As₂Te₅ (C2/m, no. 12) was studied in HSE06 + SOC, where its intrinsic conductivity per relaxation time σ/τ at 300 K along the least conductive axis equals 1.5 ×10¹⁸ per Ω m s, its intrinsic conductivity per relaxation time σ/τ at 600 K along the least conductive axis equals 2.1 ×10¹⁸ per Ω m s and its intrinsic conductivity per relaxation time σ/τ at 900 K along the least conductive axis equals 3.1 ×10¹⁸ per Ω m s.

Within r²SCAN + SOC, ordered Hg₀.₂₅Zn₀.₇₅Se (Pmn2₁, no. 31) is found to have an intrinsic σ/τ along the a axis at 600 K of 0.00011 ×10¹⁸ per Ω m s, an intrinsic σ/τ along the a axis at 900 K of 0.0064 ×10¹⁸ per Ω m s, an undoped conductivity σ along lattice vector b divided by scattering time τ at 600 K of 9.7e-05 ×10¹⁸ per Ω m s, an undoped conductivity σ along lattice vector b divided by scattering time τ at 900 K of 0.0058 ×10¹⁸ per Ω m s, an intrinsic c-axis conductivity per unit relaxation time (σc/τ) at T = 600 K of 0.00011 ×10¹⁸ per Ω m s and an intrinsic c-axis conductivity per unit relaxation time (σc/τ) at T = 900 K of 0.0067 ×10¹⁸ per Ω m s.

Within r²SCAN + SOC, ε-HfH₂ (I4/mmm, no. 139) (remark: The undoped crystal's own electrons and holes change the coefficient by 10 μV/K or more up to 10²¹ per cm³ at 300 K, up to 10²¹ at 600 K and up to 10²¹ at 900 K, and the second set's often at heavier doping and lower temperature too. Those values, of which some even have their sign reversed, hang on the overlap, and on giving electrons and holes the same relaxation time. r2SCAN can close a real gap. HSE06 gives these bands no gap) is found to have an intrinsic σ/τ along the a axis at 300 K of 250 ×10¹⁸ per Ω m s, an intrinsic σ/τ along the a axis at 600 K of 250 ×10¹⁸ per Ω m s, an intrinsic σ/τ along the a axis at 900 K of 260 ×10¹⁸ per Ω m s, an intrinsic c-axis conductivity per unit relaxation time (σc/τ) at T = 300 K of 260 ×10¹⁸ per Ω m s, an intrinsic c-axis conductivity per unit relaxation time (σc/τ) at T = 600 K of 260 ×10¹⁸ per Ω m s and an intrinsic c-axis conductivity per unit relaxation time (σc/τ) at T = 900 K of 270 ×10¹⁸ per Ω m s.

Within r²SCAN + SOC, WTe₂ (P6̄m2, no. 187) (remark: The undoped crystal's own electrons and holes change the coefficient by 10 μV/K or more up to 10¹⁹ per cm³ at 900 K, and the second set's often at heavier doping and lower temperature too. Those values hang on the gap, and on giving electrons and holes the same relaxation time. r2SCAN usually makes a gap too narrow) is found to have an intrinsic σ/τ along the a axis at 600 K of 0.0075 ×10¹⁸ per Ω m s and an intrinsic σ/τ along the a axis at 900 K of 0.16 ×10¹⁸ per Ω m s.